Ni(CO)4 adsorbed on Ni-terminated δ-Ni2Si(100) (axes b < a < c) precovered with 22.9 Ni per nm² (surface cell area 1.05 nm²) was studied in rev-vdW-DF2 (remark: this method missed its lab check on clean surfaces; it may split as it lands), where its adsorption energy E_ads (negative = bound) equals -2.95 eV.
Al(N(CH3)2)(C2H5)2 adsorbed on Al-terminated D023-ZrAl3(110) was studied in r²SCAN+rVV10//rev-vdW-DF2 (remark: the same calculation in rev-vdW-DF2 missed its lab check; some starts fell apart, so it may be short-lived), where its adsorption energy E_ads (negative = bound) equals -2.36 eV and its formation energy taking Al(s), CH4(g), NH3(g) and H2(g) as the reference states equals 2.69 eV.
Within rev-vdW-DF2//r²SCAN+rVV10, B2H6 adsorbed on amorphous HfO2 with 6.7 F per nm² (associative (non-dissociative) adsorption at 0.84 nm⁻²) (remark: not checked against measurements; one small patch, and a learned potential made the glass; the surface is metastable, as it has a lower form) is found to have an adsorption energy (negative if bound) of -0.45 eV.
Within RPBE//rev-vdW-DF2, H2 on Al-terminated Al3Ti(110) with a preadsorbed CH3 density of 8.6 × 10¹⁴ cm⁻² (surface cell area 1.4 nm²) (remark: the same calculation in rev-vdW-DF2 missed its lab check on clean surfaces; the layer has a lower arrangement that the search missed; the layer is metastable) is found to have an adsorption energy E_ads (negative = bound) of 0.01 eV and an adsorption energy penalty vs. the clean surface (positive = weaker binding) of 0.00 eV.
SiCl4 adsorbed on Si-terminated tetragonal MoSi2(112) precovered with 4.0 N(CH3)2 per nm² (1.24 nm² cell) was studied in RPBE//rev-vdW-DF2 (remark: the same calculation in rev-vdW-DF2 missed its lab check on clean surfaces), where its adsorption energy E_ads (negative = bound) equals 0.31 eV and its adsorption energy penalty vs. the clean surface (positive = weaker binding) equals 0.08 eV.
Within RPBE//rev-vdW-DF2, HF on F-precovered (10.3 F/nm²) Ru/Si-terminated CsCl-type RuSi(110) (surface cell area 0.97 nm²) (remark: the same calculation in rev-vdW-DF2 missed its lab check on clean surfaces; the surface itself rearranges; the layer rearranges into a lower form than its reference; the layer has a lower arrangement that the search missed; the search may have missed a lower arrangement of the layer; may include a further rebuilding of the surface; the layer is metastable) is found to have an adsorption energy E_ads (negative = bound) of -0.14 eV.
Within rev-vdW-DF2, Al(C2H5)3 adsorbed on Al-terminated γ-TiAl(110) precovered with 6.6 C2H5 per nm² (surface cell area 1.37 nm²) (remark: this method missed its lab check on clean surfaces; the surface itself rearranges; an adsorbed state may be short-lived; may include a further rebuilding of the surface) is found to have an adsorption energy E_ads (negative = bound) of -0.66 eV.
Within ωB97M-V//r²SCAN+rVV10, HBr on fluorinated MgO(111) carrying 13.1 bridge-bonded F per nm² (associative (non-dissociative) adsorption at 1.09 nm⁻²) (remark: not checked against measurements) is found to have an adsorption energy (negative if bound) of -0.13 eV.
Within r²SCAN+rVV10//rev-vdW-DF2, Al(CH3)2Cl adsorbed on Al/Sc-terminated Al3Sc(111) precovered with 2.5 (MeCp) per nm² (surface cell area 2.03 nm²) (remark: the same calculation in rev-vdW-DF2 missed its lab check on clean surfaces; the surface itself rearranges; the layer rearranges into a higher form than its reference, and a lower one may exist; may include a further rebuilding of the surface) is found to have an adsorption energy E_ads (negative = bound) of -1.05 eV.
CHCCHCCF2 adsorbed on Al/Cu-terminated θ-CuAl2(101) was studied in rev-vdW-DF2 (remark: this method missed its lab check), where its adsorption energy E_ads (negative = bound) equals -3.09 eV and its formation energy w.r.t. CH4(g) + HF(g) + H2(g) equals 8.11 eV.
Si2H6 adsorbed on Si-terminated C54-TiSi2(111) precovered with 15.4 F per nm² (1.36 nm² cell) was studied in RPBE//rev-vdW-DF2 (remark: the same calculation in rev-vdW-DF2 missed its lab check on clean surfaces; the surface itself rearranges; the layer rearranges into a lower form than its reference; it may split as it lands; the layer has a lower arrangement that the search missed; may include a further rebuilding of the surface), where its adsorption energy E_ads (negative = bound) equals 0.18 eV.
CH2CHCHCH2-precovered Mo(110) (1.8 CH2CHCHCH2 per nm²) with adsorbed (CH3)3CNH2 (surface cell area 1.12 nm²) was studied in optB88-vdW//rev-vdW-DF2 (remark: the same calculation in rev-vdW-DF2 missed its lab check on clean surfaces; the layer has a lower arrangement that the search missed), where its adsorption energy E_ads (negative = bound) equals -1.25 eV and its adsorption energy penalty vs. the clean surface (positive = weaker binding) equals 0.15 eV.
Within r²SCAN+rVV10//rev-vdW-DF2, Ni(Me-amd)2 adsorbed on Al/Ni-terminated NiAl(110) precovered with 12.2 Al per nm² (1.64 nm² cell, Me-amd: N,N'-dimethylacetamidinate) (remark: the same calculation in rev-vdW-DF2 missed its lab check on clean surfaces; the surface itself rearranges; an adsorbed state may be short-lived) is found to have an adsorption energy E_ads (negative = bound) of -4.93 eV and an adsorption energy penalty vs. the clean surface (positive = weaker binding) of -1.48 eV.
N2 adsorbed on α-cristobalite SiO2(101) with 4.9 F per nm² (associative (non-dissociative) adsorption at 0.61 nm⁻²) was studied in ωB97M-V//r²SCAN+rVV10 (remark: not checked against measurements), where its adsorption energy (negative if bound) equals -0.14 eV.
CF2 adsorbate on a clean NiO(100) substrate (associative (non-dissociative) adsorption at 0.73 nm⁻²) was studied in r²SCAN+rVV10 (remark: not checked against measurements; no Hubbard U), where its adsorption energy (negative if bound) equals -1.84 eV.
Si3H8 on Co/Si-terminated CoSi(100) with 3.4 preadsorbed CH2CHCH2 per nm² (surface cell area 1.17 nm²) was studied in optB88-vdW//rev-vdW-DF2 (remark: the same calculation in rev-vdW-DF2 missed its lab check on clean surfaces; the layer rearranges into a higher form than its reference, and a lower one may exist; it may split as it lands), where its adsorption energy E_ads (negative = bound) equals -1.49 eV.